formula	system	method	remark	result
one N atom replacing one O atom in a-InGaZnO4 cooled at a rate of 3 K ps⁻¹	-	HISS	a learned potential made the glass; not checked against measurements, and a related check on crystals missed; a single hole may be bound too weakly	standard deviation over sites of the effective correlation energy U 0.65 eV
methylated amorphous SiO2 (a model of SiOCH), with 2.8 Si-CH3 and 1.4 OH per nm²	(2,4-dimethylpentadienyl)(ethylcyclopentadienyl)ruthenium adsorbed on a full inhibitor layer of (dimethylamino)trimethylsilane (bound by SiMe3(NMe2) + H* → SiC3H9* + C2H7N; 0.7 per nm²), 1.45 nm² cell	transition-state theory on ωB97M-V//r2SCAN+rVV10	not checked against measurements; one patch of a glass that a learned potential made; the slab may have a lower form; with estimated vibrations	base-10 logarithm of the rate constant for desorption of the intact molecule in s⁻¹ at 150 °C 10.7; base-10 logarithm of the rate constant for desorption of the intact molecule in s⁻¹ at 250 °C 12.3